Task: estimate the rev-vdW-DF2 result for the band of the antisymmetric Si-Cl stretch of Cl bonded to Si (2 modes per cell) at the reacting site after the step SiCl2(g) + Cl* → SiCl3* (at a surface Ge atom next to Ge) on Cl-passivated Si(001)-2×1 (2.4 nm² supercell) (remark: the product may have lower forms).
Answer: mean length of the stretching bonds 2.047 Å

Task: estimate the rev-vdW-DF2 result for the band of the antisymmetric N-H stretch of weakly hydrogen-bonded NH2 bonded to Si (mixed with the symmetric N-H stretch of hydrogen-bonded NH2 bonded to Si; one mode per cell) on a-Si₃N₄ surface model with NH₂ and NH terminations (areal densities of 4.3 and 4.3 nm⁻², respectively) (1.2 nm² supercell) (remark: one small patch, and a learned potential made the glass).
Answer: mean length of the stretching bonds 1.026 Å

Task: estimate the r²SCAN+rVV10 result for the band of the Si-O stretch of O bonded to Mo and Si (one mode per cell) at the reacting site after the step O-H* + Mo(NtBu)2(NMe2)2 → O-Mo(NtBu)2(NMe2)* + HNMe2 on hydroxylated α-cristobalite SiO₂(101) (single silanols, 4.9 OH/nm²) (1.6 nm² supercell) (remark: the product may have lower forms).
Answer: mean length of the stretching bonds 1.598 Å, Cartesian force constant between the bond's two atoms (along the bond) 26.8 eV/Å² and share of the named motion in the band 38 %

Task: estimate the rev-vdW-DF2 result for the band of the Hf-Cl stretch of Cl bonded to Hf (one mode per cell) at the reacting site after the step O-H* + O-HfCl3* → (O)2HfCl2* + HCl (earlier: HfCl4 binds at O-H and loses Cl as HCl) on hydroxyl-covered (0001) face of alpha-Al₂O₃ with 15.3 bridged OH groups/nm² (1.4 nm² supercell) (remark: the product may have lower forms).
Answer: mean length of the stretching bonds 2.415 Å